MACE-MPA-0 (machine-learned potential) gives cobalt on the platinum site (Co(Pt)) in intermetallic PtIn6 (space group No. 123) (1 of 4 replaced) an energy of substitution of 1.5 eV. HSE06 predicts that aluminum on the cadmium site (Al(Cd)) in Ca2CdAsSb (space group No. 36) (1 of 6 replaced) (remark: doubtful) has an energy of substitution of 0.8 eV. r2SCAN gives strontium on the calcium site (Sr(Ca)) in calcium yttrium scandium selenide CaYSc2Se4 (space group No. 10) (1 of 4 replaced) an energy of substitution of 0.2 eV. HSE06 predicts that Sn substituting for Ga (site 1 of 2) in BaGa2O4 (space group Cc) (1 in 8) has an energy of substitution of 2.2 eV. vdW-DF2 gives germanium on the oxygen site (Ge(O)) in 2H-ScCuO2 (space group No. 194) (1 of 16 replaced) (remark: doubtful: it includes the strain energy of another functional's geometry) an energy of substitution of 7.9 eV. LDA gives Sb substituting for Mg in MgO2 (space group Pa-3) (1 in 16) (remark: doubtful: it includes the strain energy of another functional's geometry) an energy of substitution of 6.7 eV. HSE06 predicts that strontium on the barium site (Sr(Ba)) in barium nitride BaN6 (space group No. 11) (1 of 4 replaced) (remark: doubtful: it includes the strain energy of another functional's geometry) has an energy of substitution of 0.3 eV. rVV10 predicts that bismuth on the tellurium site (Bi(Te)) (next to 1 V and 2 Zr) in zirconium vanadium telluride Zr3VTe8 (space group No. 166) (1 of 16 replaced) has an energy of substitution of 1.3 eV. rev-vdW-DF2 predicts that gallium on the boron site (Ga(B)) in Mo5B2P (space group No. 69) (1 of 8 replaced) (remark: doubtful: it includes the strain energy of another functional's geometry) has an energy of substitution of 2.3 eV. LDA gives molybdenum on the silicon site (Mo(Si)) in eulytine (Bi4Si3O12) (1 of 6 replaced) (remark: doubtful: it includes the strain energy of another functional's geometry) an energy of substitution of 5.0 eV. SevenNet-0+D3(BJ) (machine-learned potential) predicts that phosphorus on the tellurium site (P(Te)) in Y2Se2Te (space group No. 71) (1 of 7 replaced) has an energy of substitution of 0.8 eV. PBEsol gives niobium on the silicon site (Nb(Si)) in Ti3C2Si MAX phase (1 of 8 replaced) an energy of substitution of 2.3 eV. PBEsol predicts that silicon on the indium site (Si(In)) (site 1 of 2) in indium gallium aluminum antimonide In4GaAl3Sb8 (space group No. 160) (1 of 8 replaced) (remark: doubtful) has an energy of substitution of 1.0 eV. LDA predicts that cobalt on the nickel site (Co(Ni)) in nickel zinc arsenide NiZnAs (space group No. 216) (1 of 8 replaced) (remark: doubtful: it includes the strain energy of another functional's geometry) has an energy of substitution of 0.4 eV. r²SCAN+D4+SOC predicts that selenium on the arsenic site (Se(As)) (site 3 of 3) in In4Ga4As3Sb5 (space group No. 25) (1 of 6 replaced) (remark: doubtful: it includes the strain energy of another functional's geometry) has an energy of substitution of 0.0 eV. PET-OMat-S (machine-learned potential) gives hafnium on the niobium site (Hf(Nb)) in β-Nb2C (1 of 18 replaced) an energy of substitution of -0.3 eV. HSE06 predicts that lead on the rhodium site (Pb(Rh)) in RhBO3 (space group No. 167) (1 of 8 replaced) (remark: doubtful: it includes the strain energy of another functional's geometry) has an energy of substitution of 2.3 eV. PBEsol+D3(BJ) predicts that Ge substituting for Ga (next to 4 Sb) in Ga5PSb4 (space group I-4) (1 in 20) (remark: doubtful: it includes the strain energy of another functional's geometry) has an energy of substitution of 0.9 eV. PBEsol gives Pt substituting for Ir in SrIr2Ge2 (space group I4/mmm) (1 in 10) an energy of substitution of -0.2 eV. WC gives copper on the lithium site (Cu(Li)) in lithium strontium tantalum oxide Li3SrTa4O12 (space group No. 204) (1 of 6 replaced) (remark: doubtful: it includes the strain energy of another functional's geometry) an energy of substitution of 3.6 eV. MACE-MPA-0 (machine-learned potential) gives Ga substituting for In in Ti5In2 (space group C2/m) (1 in 8) an energy of substitution of -0.6 eV. HSE06 predicts that selenium on the oxygen site (Se(O)) (site 3 of 3) in Na3InP2O8 (space group No. 12) (1 of 24 replaced) has an energy of substitution of 4.0 eV. vdW-DF3-opt2 predicts that phosphorus on the copper site (P(Cu)) (site 2 of 2) in famatinite-type Cu3AsSe4 (1 of 12 replaced) has an energy of substitution of 1.6 eV. rMS-RPBEl predicts that zinc on the aluminum site (Zn(Al)) (next to 11 Al and 1 Ge) in aluminum germanide Al8Ge (space group No. 139) (1 of 24 replaced) (remark: doubtful: it includes the strain energy of another functional's geometry) has an energy of substitution of 0.0 eV.